With DFT-PBE, we obtain for Zr<sub>5</sub>Si<sub>3</sub>B (P6<sub>3</sub>/mcm) an incompressibility of 137 GPa.
With DFT (r2SCAN), we obtain for TiCuGe (P6<sub>3</sub>mc) an incompressibility of 141 GPa.
Calculations on Th<sub>2</sub>Sb (I4/mcm) with DFT (r2SCAN) yield an incompressibility of 79 GPa.
With DFT (r2SCAN), we obtain for ScPt<sub>4</sub>AgGe (P4/mmm) (no spin) an incompressibility of 186 GPa.
Calculations on CoNi<sub>2</sub>Be<sub>7</sub> (P4/mmm) with DFT (r2SCAN) yield an incompressibility of 164 GPa.
With DFT (r2SCAN), we obtain for ScRe (Pm-3m) an incompressibility of 160 GPa.
Calculations on MgHg<sub>3</sub>Se<sub>4</sub> (R3m) with r²SCAN+rVV10 yield an incompressibility of 52 GPa.
Calculations on CdAs<sub>2</sub> (I4<sub>1</sub>22) with r²SCAN+rVV10 yield an incompressibility of 48 GPa.
Calculations on Ca2PdCuAs2 (P-6m2) (no spin) with DFT (r2SCAN) yield an incompressibility of 73 GPa.
Calculations on VPt3 (Pm-3m) (no spin) with DFT-PBE yield an incompressibility of 247 GPa.
Calculations on K<sub>2</sub>Co<sub>2</sub>O<sub>5</sub> (Cmce) with r²SCAN+U yield an incompressibility of 42 GPa.
With DFT (r2SCAN), we obtain for Ce<sub>2</sub>ZrO<sub>6</sub> (P-3m1) an incompressibility of 207 GPa.
Calculations on EuRu4B4 (P42/n) with DFT-PBE yield an incompressibility of 217 GPa.
Calculations on Y<sub>3</sub>Ir<sub>4</sub>Ga<sub>4</sub> (Immm) with DFT-PBE yield an incompressibility of 124 GPa.
Calculations on TbFeH<sub>3</sub> (Pm-3m) (no spin) with DFT-PBE yield an incompressibility of 130 GPa.
With DFT (r2SCAN), we obtain for Pd<sub>4</sub>HgZn<sub>2</sub>Sn (P4/mmm) an incompressibility of 137 GPa.